Calculated properties

Calculations on ordered Cd0.4Hg0.6Se0.4Te0.5S0.1 (space group #6) with PET-OMat-S (machine-learned potential) yield a polycrystalline shear modulus in the Voigt-Reuss-Hill approximation of 13.83 GPa, an E_VRH of 36.93 GPa, a highest phonon frequency at q = 0 for the cell used in the calculation of 234.7 1/cm, an energy of mixing ΔE_mix (reference states: Cd2Hg3Se2Te3 and Cd2Hg3Se2S3, both in space group R3m) of -5.832 meV/atom, a polycrystalline Poisson's ratio ν (Hill average) of 0.335 and an aggregate compressional wave velocity VP of 2.900 km s⁻¹. With PET-OMat-S (machine-learned potential), we obtain for Rb2PBr5 (space group #107) a polycrystalline shear modulus in the Voigt-Reuss-Hill approximation of 4.85 GPa, an E_VRH of 12.34 GPa, an elastic constant C11 of 15.58 GPa, an elastic constant C12 of 4.96 GPa, an elastic constant C13 of 6.36 GPa and an elastic constant C33 of 15.02 GPa. With PET-OMat-S (machine-learned potential), we obtain for InAl2Ga3PAs5 (space group #8) a polycrystalline shear modulus in the Voigt-Reuss-Hill approximation of 37.02 GPa, an E_VRH of 92.50 GPa, a highest phonon frequency at q = 0 for the cell used in the calculation of 397.0 1/cm, an energy of mixing ΔE_mix (reference states: InAl5PAs5 and InGa5PAs5, both in space group Cm) of -0.306 meV/atom, a polycrystalline Poisson's ratio ν (Hill average) of 0.249 and a calculated Vickers hardness (empirical relation) of 5.590 GPa. Calculations on Au4In3Sb3 (space group #156) with MACE-MPA-0 (machine-learned potential) yield a polycrystalline shear modulus in the Voigt-Reuss-Hill approximation of 8.83 GPa, an E_VRH of 25.35 GPa, an elastic constant C11 of 77.73 GPa, an elastic constant C12 of 59.33 GPa, an elastic constant C13 of 59.22 GPa and an elastic constant C33 of 79.88 GPa. With PET-MAD-S 1.6 (machine-learned potential), we obtain for Ir21AlCd2 (space group #71) a polycrystalline shear modulus in the Voigt-Reuss-Hill approximation of 137.4 GPa, an E_VRH of 350.4 GPa, a highest phonon frequency at q = 0 for the cell used in the calculation of 275.9 1/cm, an energy of mixing ΔE_mix (reference states: Ir7Cd and Ir7Al, both in space group Fm-3m) of -8.073 meV/atom, a polycrystalline Poisson's ratio ν (Hill average) of 0.275 and an aggregate compressional wave velocity VP of 4.647 km s⁻¹. Calculations on Mn5Rh (space group #189) with SevenNet-0 (machine-learned potential) yield a polycrystalline shear modulus in the Voigt-Reuss-Hill approximation of 61.98 GPa, an E_VRH of 174.3 GPa, an elastic constant C11 of 373.5 GPa, an elastic constant C12 of 310.1 GPa, an elastic constant C13 of 227.7 GPa and an elastic constant C33 of 510.9 GPa. With PET-MAD-S 1.6+D3(BJ) (machine-learned potential), we obtain for copper aluminum telluride (CuAlTe2) (space group #6) a polycrystalline shear modulus in the Voigt-Reuss-Hill approximation of 12.79 GPa, an E_VRH of 33.58 GPa and a polycrystalline Poisson's ratio ν (Hill average) of 0.313. With PET-MAD-S 1.6+D3(BJ) (machine-learned potential), we obtain for CaSnS2 (space group P4/mmm) a polycrystalline shear modulus in the Voigt-Reuss-Hill approximation of 31.22 GPa, an E_VRH of 79.74 GPa, an elastic constant C11 of 101.7 GPa, an elastic constant C12 of 55.57 GPa, an elastic constant C13 of 21.84 GPa and an elastic constant C33 of 134.6 GPa. Calculations on Al4SeS3Te2 (space group Cm) with DFT-PBEsol yield a polycrystalline shear modulus in the Voigt-Reuss-Hill approximation of 19.19 GPa, an E_VRH of 46.56 GPa, a highest phonon frequency at q = 0 for the cell used in the calculation of 465.1 1/cm, an energy of mixing ΔE_mix (reference states: Al2Se2Te and Al2S2Te, both in space group I41md) of 0.811 meV/atom, a polycrystalline Poisson's ratio ν (Hill average) of 0.213 and an aggregate compressional wave velocity VP of 3.884 km s⁻¹. With SevenNet-l3i5 (machine-learned potential), we obtain for Fe5CoNi4 (space group #83) (remark: doubtful: it relaxed to a cell whose proportions differ from the given one's by over 8%) a polycrystalline shear modulus in the Voigt-Reuss-Hill approximation of 64.27 GPa, an E_VRH of 175.5 GPa, an elastic constant C11 of 274.4 GPa, an elastic constant C12 of 168.1 GPa, an elastic constant C13 of 194.9 GPa and an elastic constant C33 of 300.9 GPa. Calculations on Sn2NiF6 (space group #147) with SevenNet-0 (machine-learned potential) (remark: doubtful: it relaxed to a cell whose proportions differ from the given one's by over 8%) yield a polycrystalline shear modulus in the Voigt-Reuss-Hill approximation of 16.48 GPa, an E_VRH of 42.18 GPa, an elastic constant C11 of 72.28 GPa, an elastic constant C12 of 28.35 GPa, an elastic constant C13 of 15.46 GPa and an elastic constant C33 of 40.39 GPa. Calculations on CsPS3 (space group #71) with DFT-HSE06 yield a polycrystalline shear modulus in the Voigt-Reuss-Hill approximation of 3.62 GPa, an E_VRH of 9.35 GPa, a polycrystalline Poisson's ratio ν (Hill average) of 0.291, an aggregate compressional wave velocity VP of 2.168 km s⁻¹, a transverse elastic wave velocity in the polycrystal of 1.177 km s⁻¹ and an elastic Debye temperature θD of 121.8 K.